Simulation summary

At the OFR2 level, SnCo2Fe4Si in P-4m2, tetragonal (remark: doubtful: it includes the strain energy of another functional's geometry) shows a ΔE_f of -0.15 eV per atom.

At the DFT (PBEsol) level, the (110) surface of ZrTi2V2N5 in I4/mmm (6.4 Å film) shows a DOS within ~0.2 eV of E_F of 0.557 states/eV per atom and a largest local spin magnetic moment μ_spin of 0.640 Bohr magnetons.

According to MS-PBEl, Pb replacing Sc (Pb(Sc)) in Sc2SrO4 in Cmcm, orthorhombic (substituted fraction x = 1/12) has a net spin magnetic moment per cell of 0.999 Bohr magnetons and a largest local spin magnetic moment μ_spin of 0.259 Bohr magnetons.

At the DFT (PBEsol) level, a Pb5Se2Te3(100) slab in I4/mmm, tetragonal (4.5 Å thick layer) shows a surface energy γ of 0.25 J m-2.

At the DFT-LDA level, Mo4CrTa in P2/m, monoclinic shows a DOS within ~0.4 eV of E_F of 0.611 states/eV per atom.

According to DFT (PBEsol), PdHf2S6 in P-1, triclinic has a computed band-gap energy of 0.59 eV.

According to hybrid DFT (HSE06), Pd substituting for Cu in KNa2Cu3P2 in R-3m (1 in 12) (remark: doubtful: it includes the strain energy of another functional's geometry) has an energy of substitution of 0.11 eV.

At the DFT-LDA level, a BiRuPb2O6(001) slab in P2_1/c, monoclinic (16.6 Å thick layer) (remark: not the ground state; doubtful) shows a work function φ of 4.19 eV.